First-principles data

1. calcium arsenate (R3̄m), conduction electrons: r2SCAN with spin–orbit coupling thermoelectric power (TEP) at 600 K with doping of 1e+18 per cubic centimetre -481 μV/K, thermoelectric power (TEP) at 600 K with doping of 1e+19 per cubic centimetre -286 μV/K, thermoelectric power (TEP) at 600 K with doping of 1e+20 per cubic centimetre -116 μV/K